{"formula": "Ga₁₆Ni₇PtS₃₂", "sg": "No. 12", "xc": "r2SCAN+U+rVV10", "largest atomic moment [μB]": 1.53, "magnetisation [T]": 0.00, "lead of parallel spins over the best other order [meV per magnetic atom]": -7}
{"formula": "MoN₄Sc₂Zr", "sg": "No. 2", "xc": "r2SCAN", "shear modulus [GPa]": 160, "Young's modulus [GPa]": 394}
{"formula": "Al₂Ge₂O₇", "sg": "No. 15", "case": "(11-1) facet", "xc": "r2SCAN", "ionization potential [eV]": 8.1}
{"formula": "As₄Ba₃Sn₂", "sg": "No. 14", "xc": "G0W0 from r2SCAN (with r2SCAN's spin-orbit coupling added)", "theoretical least direct gap by G0W0 with spin-orbit coupling [eV]": 1.51, "theoretical excess of the least direct gap over the band gap by G0W0 with spin-orbit coupling [eV]": 0.10}
{"formula": "CsHf₄Si₆Te₂", "sg": "No. 65", "xc": "r2SCAN+rVV10", "net moment [μB per atom]": 0.0}
{"formula": "NiCuSb2", "sg": "P-3m1", "case": "(02-21) surface, no spin", "xc": "r2SCAN", "work function [eV]": 4.6}
{"formula": "Ca₃Sc₂Sn₃", "sg": "No. 193", "xc": "r2SCAN", "largest atomic moment [μB]": 0.01, "magnetisation [T]": 0.01, "size of the spin polarisation at Fermi level [%]": 13}
{"formula": "L12 Pd₃Y", "sg": "No. 221", "case": "(221) facet", "xc": "r2SCAN", "surface energy [J/m²]": 1.6}
{"formula": "In₃KSe₆Tl₂", "sg": "No. 12", "xc": "r2SCAN+rVV10", "shear modulus [GPa]": 23, "Young's modulus [GPa]": 60}
{"formula": "BiO2", "sg": "C2/c", "xc": "r2SCAN+rVV10", "shear modulus [GPa]": 52, "Young's modulus [GPa]": 132}
{"formula": "RuTh", "sg": "No. 221", "case": "(110) facet", "xc": "r2SCAN", "surface energy [J/m²]": 1.1}
{"formula": "CaFe₄Si₂", "sg": "No. 136", "case": "spin-restricted", "xc": "r2SCAN", "volume [Å³ per atom]": 13}
{"formula": "MoFeP", "sg": "Pnma", "xc": "r2SCAN", "remark": "the magnetic order is undecided", "net moment [μB per atom]": 0.0}
{"formula": "Mg₃O₆W", "sg": "No. 146", "xc": "r2SCAN", "bulk modulus [GPa]": 157}
{"formula": "B₂ISc₂", "sg": "No. 194", "xc": "r2SCAN", "net moment [μB per atom]": 0.0}
{"formula": "AcGe₃Rh", "sg": "No. 223", "case": "(100) facet, same orientation, cut at a different position", "xc": "r2SCAN", "surface energy [J/m²]": 0.8}
{"formula": "As₈In₉RbTe₂", "sg": "No. 160", "xc": "HSE06", "theoretical band gap [eV]": 0.0}
{"formula": "C₂WZr", "sg": "No. 194", "case": "(11-28) facet", "xc": "r2SCAN", "surface energy [J/m²]": 2.8}
{"formula": "Bi₅GaO₂₁Si₆", "sg": "No. 1", "xc": "B3LYP", "volume [Å³ per atom]": 14}
{"formula": "(CH₄)₈(CS₂)", "sg": "No. 5", "case": "B(C) center", "xc": "the study of a defect (r2SCAN+rVV10, along one configuration coordinate)", "room-temperature width of the acceptor's emission band [eV]": 0.11}
{"formula": "IrO₆Sr₂Ta", "sg": "No. 87", "xc": "HSE06", "theoretical least direct gap [eV]": 3.01, "theoretical band gap with spin-orbit coupling [eV]": 2.88}
{"formula": "CrB-type NiPr", "xc": "r2SCAN", "energy of formation [eV per atom]": -0.2, "experiment": "formation enthalpy -56.2 kJ/mol (CrB type)"}
{"formula": "AlGaO₄Zn", "sg": "No. 74", "case": "(013) facet", "xc": "r2SCAN", "remark": "may be polar", "surface energy [J/m²]": 1.7}
{"formula": "B₂Eu₂O₅", "sg": "No. 14", "xc": "r2SCAN", "net moment [μB per atom]": 1.6}
{"formula": "B₄Pd₇", "sg": "No. 15", "case": "(100) facet, slab: large", "xc": "r2SCAN", "adsorption energy of CO by r2SCAN [eV]": -1.24}
{"formula": "Ga₃KO₅", "sg": "No. 19", "xc": "HSE06", "theoretical least direct gap [eV]": 4.27, "theoretical band gap with spin-orbit coupling [eV]": 4.27}
{"formula": "O₁₂Ru₂Sr₄TaW", "sg": "No. 2", "xc": "r2SCAN", "largest atomic moment [μB]": 0.49, "magnetisation [T]": 0.05, "size of the spin polarisation at Fermi level [%]": 99, "lead of parallel spins over the best other order [meV per magnetic atom]": 22.3}
{"formula": "IrPS", "sg": "No. 29", "case": "(010) facet", "xc": "r2SCAN+rVV10", "ionization potential [eV]": 5.7}
{"formula": "vanadium pentoxide", "sg": "No. 76", "xc": "r2SCAN+U", "density [g/cm³]": 3.03, "energy above competing phases [meV/atom]": 23, "experiment": "V2O5 (rhombic, Pmmn): density 3.357 g/cm³ (291 K)"}
{"formula": "O₄TaTl", "sg": "No. 13", "xc": "r2SCAN", "theoretical least direct gap [eV]": 2.94}
{"formula": "Bi₃Li₄SbSe₈", "sg": "No. 166", "xc": "r2SCAN+rVV10", "volume [Å³ per atom]": 24}
{"formula": "As₃OZr₅", "sg": "No. 193", "case": "(11-22) facet", "xc": "PBEsol", "work function [eV]": 3.6}